| Formula | Space group | Case | Theory | Remark | Result |
|---|---|---|---|---|---|
| Sn<sub>2</sub>PbSrO<sub>6</sub> | Imm2 | - | MACE-MPA-0 (machine-learned potential) | - | modulus of rigidity (Hill average) 64.35 GPa; polycrystalline Young's modulus (Hill) 166.1 GPa; Poisson's ratio (Voigt–Reuss–Hill average) 0.291; polycrystalline longitudinal sound velocity 5.392 km s⁻¹; shear sound speed (polycrystalline) 2.928 km s⁻¹; Debye temperature from elastic constants 404.5 K |
| SnMg<sub>4</sub>SSe<sub>4</sub> | R3m | - | PET-MAD-S 1.6 (machine-learned potential) | - | bulk modulus 64 GPa |
| BaGe2Sn3 | P6/mmm | - | HSE | doubtful: it includes the strain energy of another functional's geometry | formation energy per atom -0.07 eV/atom |
| CdPb<sub>3</sub>Te<sub>2</sub>S<sub>2</sub> | Pmmm | - | r²SCAN | - | formation energy per atom -0.46 eV/atom |
| Al<sub>6</sub>GaSb<sub>7</sub> | I-4m2 | - | r²SCAN | - | harmonic average of the effective mass of holes over crystal directions 0.231 m_0 |
| ZrAgAl2 | P4/mmm | - | r²SCAN | - | formation energy per atom -0.39 eV/atom |
| TlNi<sub>5</sub> | Cmmm | - | HISS | doubtful: the cell isn't fully relaxed | electronic density of states near the Fermi level (within about 0.2 eV) 0.263 states/eV per atom; spin polarisation near the Fermi level -20.48 %; largest on-site spin moment 0.991 μ_B |
| GeSi5 | I-4m2 | -2% uniaxial strain along [110] | GGA-PBEsol | - | wavenumber of the lowest-lying optical phonon at the Brillouin zone centre (negative if imaginary) 103.9 1/cm; lattice thermal conductivity at 300 K, averaged over x, y and z 54.31 W/(m·K); κ<sub>L</sub> (⊥ c, 300 K) 59.55 W/(m·K); average κ<sub>L</sub> at 300 K (isotopically pure) 59.24 W/(m·K) |
| ZnPdAgMg | F-43m | - | LDA | - | electronic density of states near the Fermi level (within about 0.2 eV) 0.327 states/eV per atom; ⟨v<sub>F</sub>⟩ 10.97 10⁵ m/s |
| Ti<sub>2</sub>Ge<sub>5</sub>C<sub>7</sub> | R3m | - | GGA-PBEsol | - | wavenumber of the lowest-lying optical phonon at the Brillouin zone centre (negative if imaginary) 52.13 1/cm; ⟨ε<sub>∞</sub>⟩ 11.10; directionally averaged long-wavelength refractive index 3.331 |
| Zr3TiCo4Si4 | I4mm | - | r²SCAN | - | electronic density of states near the Fermi level (within about 0.4 eV) 0.640 states/eV per atom; largest normal-mode wavenumber at the simulation cell's Brillouin-zone center 421.0 1/cm; energy relative to the composition-weighted average of ZrCoSi and TiCoSi in their P4/nmm forms 16.02 meV atom⁻¹ |
| PoCl | C2/m | +2.25% biaxial strain in the (001) plane, other dimensions held | r²SCAN+D3(BJ) | - | strain-induced change in total energy 5.841 meV atom⁻¹; mean in-plane stress σ<sub>∥</sub> (positive = tensile) 1.224 GPa |